Calculated properties

rev-vdW-DF2 on r2SCAN+rVV10 geometries run on amorphous GeS2, reaction S-S + H2O → S-OH + H-S of one molecule with one S-S bond, at one 2.02 Å bond picked as typical, with the attacked S bonded to 1 S and 1 Ge, and the leaving S to 1 S and 1 Ge at an angle of 105° to the bond (remark: not checked against measurements; a learned potential made the glass) finished: energy of the molecule beside the bond before it reacts (relative to the free gas and the empty glass) = -0.37 eV
DLPNO-CCSD(T)/CBS//B3LYP-D4 plus ωB97M-V/SMD solvation run on aqueous reaction between the NH2O⁻ anion and SiF3-CH2SiH3 (a cluster analogue of SiC or SiCO) that breaks the Si–C linkage, 1 M etchant, 3 more waters treated explicitly, associative channel (remark: this method missed its lab check) finished: Gibbs energy of the fourth transition state relative to the separated reactants (H transfer, 25 °C) = 76.0 kJ/mol, Gibbs energy of the fourth intermediate relative to the separated reactants (adduct, 25 °C) = -19.3 kJ/mol, Gibbs energy of the fifth transition state relative to the separated reactants (Si-C breaks and H transfer, 25 °C) = 56.8 kJ/mol, Gibbs energy of the product complex relative to the separated reactants (25 °C) = -138.4 kJ/mol
rev-vdW-DF2 run on (0001)-oriented β-Si3N4 with 6.0 NH2 and 6.0 NH surface species per nm², band of the antisymmetric Si-C stretch of CH3 bonded to Si (mixed with the rock of CH3 bonded to Si; skeletal bend at Si bonded to two C and two N; the higher in wavenumber of 2 such; one mode per cell) at the reacting site after the step N-H* + SiMe3(NMe2) → N-SiMe2(NMe2)* + CH4, simulation cell of 1.5 nm² (remark: not checked against measurements; the product may have lower forms) finished: infrared intensity (per cell, field normal to the surface) = 8.2 km/mol
r2SCAN meta-GGA run on 2H-MoS2 [P63/mmc], C on S's site next to Se on S's site, 2H polytype, at the measured lattice, charge 0, C3v symmetry, local vibrational mode: the 2nd highest of 3 finished: isotope shift of the harmonic wavenumber (¹³C in place of ¹²C at the defect's C) = -19.4 cm-1
rev-vdW-DF2 run on bare α-Al2O3(1-102), ordered monolayer of the thiol C8H18S (R-SH → RS* + H*, R = octyl, H* on a surface anion) (remark: this kind of calculation missed its lab check) finished: packing density with the lowest energy per molecule (out of 2.74 and 4.11) = 4.11 molecules/nm²
PBE0-D4//rev-vdW-DF2 run on solid C12H24B2O4 (SMILES CC1(C)OB(B2OC(C)(C)C(C)(C)O2)OC1(C)C), molecular crystal in P21/c with Z = 2 in the primitive cell, ordered approximant of a disordered structure (remark: the same calculation in rev-vdW-DF2 missed its lab check on differences between like compounds; melting and decomposition are ignored; a very soft mode may overstate the entropy and pressure) finished: log10 of the vapor pressure in Pa (25 °C) = 0.9, log10 of the vapor pressure in Pa (75 °C) = 3.1, log10 of the vapor pressure in Pa (125 °C) = 4.8, log10 of the vapor pressure in Pa (175 °C) = 6.0, sublimation temperature at a vapor pressure of 1 Torr = 323 K
r2SCAN meta-GGA run on a-InGaZnO (In:Ga:Zn = 1:4:1), O atom (bonded to 2 Ga and 2 Zn; 2.46 Å from the defect) at an O vacancy holding two H (charge 0; as two H on metals; the missing O was bonded to 3 Ga and 1 Zn; nearest metals Ga at 1.7 Å, Ga at 2.0 Å, Ga at 2.4 Å, Zn at 2.7 Å and Ga at 3.5 Å) (remark: not checked against measurements; a learned potential made the glass; with the core hole its sign may differ) finished: initial-state O 1s binding-energy shift (relative to its element's mean in the defect-free film) = -0.21 eV, initial-state O 1s binding-energy shift (relative to the same atom without the defect) = -0.73 eV
r2SCAN meta-GGA run on indium gallium zinc oxide [P2/m], (v(Zn)–Mg(Zn)) defect complex, cation-ordered structure, total magnetic moment 1 μB for q = +1 and 0 μB for q = 0 (remark: one charge is never the lowest (negative U); the spin is unsure; this method missed its lab check) finished: transition level above valence band (+1/0) = 0.32 eV, transition level below conduction band (+1/0) = 1.47 eV
r2SCAN+rVV10//rev-vdW-DF2 run on elementary step CH3CH* + O* → CH3C* + OH* on Ir(100) (remark: the same calculation in rev-vdW-DF2 missed its lab check; a lower minimum lies just before the saddle) finished: activation barrier from the separately adsorbed reactants = 0.41 eV
HSE06 hybrid DFT run on CuAu-ordered Ga0.5Al0.5As [P-4m2], Ni(Ga), ordered compound, μ_i set to the pure elements (remark: a hybrid suits this metal reservoir poorly; not checked against measurements) finished: formation energy with Fermi level in mid gap = 1.16 eV, most stable charge with Fermi level in mid gap = -1 e, formation energy with Fermi level at valence band top (charge 0) = 1.74 eV, formation energy with Fermi level at valence band top (charge -1) = 2.08 eV, formation energy with Fermi level at valence band top (charge -2) = 3.67 eV
ωB97M-V/C-PCM//B3LYP-D4 run on Si–O bond cleavage in the low-k organosilicate cluster model Si(CH3)(OH)2–OSi(OH)3 by two HF molecules in aqueous solution, 3 additional explicit water molecules, 1 M preassociated etchant, associative pathway (remark: this method missed its lab check; in ωB97M-V/SMD it lies below a neighboring minimum, so is no barrier from that side) finished: Gibbs energy of the second transition state relative to the separated reactants (Si-O breaks and 2 H transfers, 25 °C) = 55.0 kJ/mol
r2SCAN meta-GGA run on Pb2ZrTiO6 [R3m], K on Pb's site, on the 3a site with 9 O neighbours at a mean 2.77 Å (remark: this charge state isn't settled) finished: distance from the K atom to its nearest neighbour, O (charge +1) = 2.47 Å, displacement of the K atom from the lattice site (charge +1) = 0.48 Å, distance from the K atom to its nearest neighbour, O (charge 0) = 2.82 Å, displacement of the K atom from the lattice site (charge 0) = 0.35 Å, distance from the K atom to its nearest neighbour, O (charge -1) = 2.83 Å, displacement of the K atom from the lattice site (charge -1) = 0.34 Å
r2SCAN on r2SCAN+rVV10 geometries run on bare W(110), C atom (bonded to H and 2 C, and to W of the surface; C-C 1.48 to 1.49 Å, C-surface W 2.22 Å) of intact adsorbed Mo(C6H6)2, coverage 0.88 per nm² (remark: partly dissociated, with a bond stretched by over 18%) finished: Bader charge of C (ground state) = -0.21 e, Bader charge of C (with the core hole, counting its charge) = -1.17 e, adsorbate's gain of Bader electrons with the core hole (which overstates the charge transfer) = 0.89
r2SCAN+rVV10 run on amorphous Si:H at 10 at.% H concentration (cell composition H12Si108), reaction Si-Si + HCl → Si-Cl + H-Si of one molecule with one Si-Si bond, at one 2.33 Å bond picked for a low transition state, with the attacked Si bonded to 4 Si, and the leaving Si to 4 Si at angles of 89°, 111° and 134° to the bond, before the molecule comes (remark: a learned potential made the glass) finished: Bader charge of the attacked Si = 0.02 e, Bader charge of the leaving Si = 0.10 e
PBEsol ΔSCF on r2SCAN+rVV10 geometries run on bare Ge(100), with buckled dimers (p(2×2)), C atom (bonded to 2 H, O and C; one of 4 alike) of intact adsorbed Si(OEt)4, coverage 0.78 per nm² (remark: its lab check passed, but had no case like this) finished: core-level C 1s binding energy (from the vacuum level of the adsorbate-free surface, calibrated to one measured line) = 291.67 eV
DFT (PBEsol) run on SiO2(101) (α-cristobalite, 4.9 single silanols/nm²), band of the Si-O stretch of OH bonded to Hf and Si (one mode per cell) at the reacting site before the step O-HfCl3* + O → O-HfOCl2* + Cl (earlier: HfCl4 binds at O-H and loses Cl as HCl), simulation cell of 1.6 nm² finished: mean length of the stretching bonds = 1.685 Å
DFT-LDA run on monoclinic (P21/c) HfO2 with La on 12.5% of the cation sites and compensating vacancies on 3.12% of the O sites, with the dopants filling adjacent cation planes in turn, normal to the polar phase's b axis, stress-free, Hf28La4O62 cell (remark: not checked against measurements) finished: mean optical permittivity = 4.96
HISS run on cubic diindium trioxide, C(O), net spin moment: 0 μB for charge +6, 1 μB for charge +5 (remark: it has rearranged away from the named sites; one charge is never the lowest (negative U); an unsure charge correction; the host also self-traps holes; from an extrapolated curve; such barriers missed their lab check, and real ones can be far lower) finished: Marcus capture barrier (hole capture at charge +5) = 0.54 eV
HISS run on O interstitial near the interfaces of a HfO2/SiO2/Si(110) gate stack, 0.4 Å into Si from interface 1, upper Si(110)/SiO2 interface, 2 Si bonds at q = 0, 2 Si bonds at q = -2 (remark: one site in one model; one charge is only metastable; its depth differs with its charge; the same calculation in HSE06 missed its lab check) finished: transition level above valence band of Si (0/-2) = 2.26 eV
r2SCAN meta-GGA run on a-InGaZnO (In:Ga:Zn = 4:1:1), In atom (bonded to 5 O; 3.24 Å from the defect) at interstitial H (charge +1; as a hydroxyl; nearest metals Ga at 2.3 Å, Ga at 2.6 Å, In at 2.7 Å, Zn at 3.2 Å and In at 3.2 Å) (remark: not checked against measurements; a learned potential made the glass; without the cell's charged background, about 0.2 eV higher per unit of positive charge; with the core hole its sign may differ) finished: initial-state In 1s binding-energy shift (relative to its element's mean in the defect-free film) = 0.09 eV, initial-state In 1s binding-energy shift (relative to the same atom without the defect) = -0.14 eV
HSE06 hybrid DFT run on beta-gallium sesquioxide, (v(Ga)–Ca(Ga)) defect complex, at Ga sites with 4 O neighbors (average 1.84 Å) and 4 O neighbors (average 1.84 Å), spin moment 4 μB in the +2 charge state and 3 μB in the +1 charge state, with the +1 charge state in a metastable structure (remark: it has rearranged away from the named sites; one charge is never the lowest (negative U); the same atoms are lower as another defect; the spin is unsure; such values missed their lab check) finished: effective phonon energy (charge +2, along the +2/+1 configuration coordinate) = 34 meV, relaxation energy (charge +1, from the geometry of charge +2) = 1.27 eV, Huang Rhys factor (charge +1, from the geometry of charge +2) = 29, effective phonon energy (charge +1, along the +2/+1 configuration coordinate) = 38 meV
ωB97M-V/C-PCM//B3LYP-D4 run on the aqueous cleavage of the Si-N bond of Si(NH2)3-NH2 (a cluster model of silicon nitride) by water, 2 further explicit waters, in pure water, associative path (remark: this method missed its lab check; the change with temperature is unreliable; ωB97M-V's Si-N barriers are far below those from measured etch rates) finished: log10 of the Eyring rate per bond in s⁻¹ (80 °C, in pure water) = -0.6, log10 of the Eyring rate per bond in s⁻¹ (160 °C, in pure water) = 0.3
r2SCAN+rVV10 run on AlN(0001), with three F for every four top Al atoms, after adsorbing 6.0 HF per nm², 1.00 nm² cell (remark: a rebuilt layer, which a real surface needn't reach; the polar slab has an unscreened field) finished: mean Bader charge before the modification (lifted surface N bonded to 3 H of the added atoms) = -2.46 e, mean Bader charge after the modification (lifted surface N bonded to 3 H of the added atoms) = -1.31 e, mean length of the intact back bonds to Al before the modification (lifted surface N bonded to 3 H of the added atoms) = 1.909 Å, mean length of the intact back bonds to Al after the modification (lifted surface N bonded to 3 H of the added atoms) = 1.975 Å
HSE06 hybrid DFT run on cubic diamond (carbon), (H(i)–B(C)) defect complex, net spin moment: 1 μB for charge -1, 0 μB for charge -2 (remark: the pair isn't bound at some charges; such energies were too low in their lab check) finished: vertical emission energy if radiative (electron capture at charge -1) = 0.11 eV, vertical photoionization energy (electron release from charge -2) = 0.43 eV, vertical emission energy if radiative (hole capture at charge -2) = 4.87 eV, vertical photoionization energy (hole release from charge -1) = 5.19 eV
rev-vdW-DF2 run on the transition state for diffusion of F into the Mo/Si-terminated tetragonal MoSi2(110) surface, 1.9 F atoms/nm², between its most stable site on the surface and that 2.15 to 4.3 Å deep (remark: the saddle leads to a state with a displaced host atom) finished: height of F above the clean surface's top atoms = -2.79 Å, distance from F to the nearest Si = 1.86 Å, distance from F to the nearest Mo = 2.16 Å, Bader charge of F = -0.90 e
r2SCAN meta-GGA run on N vacancy with added 2 H near the interface of pseudomorphic Al0.25Ga0.75N on GaN(0001), Al0.25Ga0.75N/GaN interface 1, gallium-polar (0001) orientation of the GaN, 1.6 Å into the GaN (remark: one site in one model; shallow levels aren't counted; the passivant doesn't stay bonded at the defect; its depth differs with its charge) finished: stable charge with the Fermi level at the VBM of GaN = 3 e, stable charge with the Fermi level at the CBM of GaN = 1 e
r2SCAN ΔSCF on r2SCAN+rVV10 geometries run on bare Pt(111), Zn atom (bonded to 3 Pt of the surface) of the adsorbed product of the step ZnEt* → Zn* + Et* (earlier: ZnEt2 dissociates at its bond to Et), coverage 0.94 per nm² (remark: its lab check passed, but had no case like this; the program warned about the relaxation's electronic state; its calibration, in a metal, may not carry over; the product may have lower forms) finished: core-level Zn 2p3/2 binding energy (from the Fermi level, calibrated to one measured line) = 1020.86 eV
rev-vdW-DF2//r2SCAN+rVV10 run on restructured C54 TiSi2(001) with 5.1 S nm⁻² adsorbed on the initially bare surface, reaction H2S(g) → S(surface) + H2(g), cell area 1.57 nm² (remark: not checked against measurements; a rebuilt layer, which a real surface needn't reach) finished: mean reaction energy (from zero up to this coverage) = -1.96 eV
PBEsol + Landauer transport run on Σ5 (210)[001] symmetric tilt GB in CsCl-type NiAl with W on Ni sites, 2.73 solutes per nm² of boundary (remark: the same calculation in r2SCAN missed its lab check on pure metals' clean boundaries; the solute changed the boundary's structure; may not be converged) finished: specific resistance added to the clean boundary's = 0.424 fΩ m², specific resistance = 1.21 fΩ m², mean electron reflection probability = 55.3 %, Landauer conductance per area = 0.4579 ×10¹⁵ S/m²
PBEsol + Landauer transport run on Ni at the coherent twin boundary of a Σ3 (111)[1-10] symmetric tilt bicrystal of fcc Rh, on Rh sites, solute coverage 3.2 atoms/nm² (remark: the same calculation in r2SCAN missed its lab check on pure metals' clean boundaries; what a magnetic solute adds depends strongly on the functional; the functionals differ on the solute's moment; may not be converged; its magnetic state is unsure) finished: specific resistance of one spin channel alone (spin up) = 0.294 fΩ m², specific resistance of one spin channel alone (spin down) = 0.294 fΩ m²
binary-encounter-Bethe (BEB) theory on G0W0 levels//ωB97X-D3(BJ) run on gaseous CoCp(CO)(PH3), name: carbonyl(cyclopentadienyl)(phosphine)cobalt (remark: not checked against measurements) finished: electron-impact ionization rate coefficient (Maxwellian electrons, kT = 2 eV) = 1.3e-15 m³/s, electron-impact ionization rate coefficient (Maxwellian electrons, kT = 3 eV) = 7.3e-15 m³/s, electron-impact ionization rate coefficient (Maxwellian electrons, kT = 5 eV) = 3.7e-14 m³/s, electron-impact ionization rate coefficient (Maxwellian electrons, kT = 10 eV) = 1.7e-13 m³/s
r2SCAN molecular dynamics run on clean Pd(111) surface, recoil ejection of Pd from the surface, E_recoil = 5.729 eV, directed along the outward normal, on the topmost Pd (9 Pd–Pd bonds to the slab), A_cell = 0.79 nm², T = 0 K, single run finished: kinetic energy of the Pd along the normal (at 159.88 fs) = 0.84 eV, kinetic energy of the Pd along the normal (at 207.88 fs) = 0.58 eV